Calculated properties

Formula	System	Method	Remark	Energy of the initial state relative to the neutral dangling bond alone, H2 in the gas and an electron at the conduction edge of InP [eV]	Energy of the transition state relative to the neutral dangling bond alone, H2 in the gas and an electron at the conduction edge of InP [eV]	Energy of the final state relative to the neutral dangling bond alone, H2 in the gas and an electron at the conduction edge of InP [eV]
threefold-coordinated In atom (two P neighbors, one O neighbor, one dangling bond) near the Al$_{2}$O$_{3}$/In-terminated InP(001) interface	0.5 Å into the InP from interface 1, the upper cation-terminated (001) face of InP against Al2O3, total charge -1, reaction: In-H + H in a bond of the channel → bare In + H2	HISS	one path at one site in one model; the bonds that change differ from those named; not checked against measurements	0.39	1.57	-0.05